Computed values

We ran ωB97M-V/SMD//B3LYP-D4 with 12 explicit outer waters on aqueous [As(H2PO4)(OH)2] (trigonal pyramidal, singlet, ligand bound by 1 phosphoryl O, protonated at phosphoryl O ×2; ligand, in any protonation state: phosphate) and found that its total intrinsic atomic orbital charge on the outer waters is 0.08 e.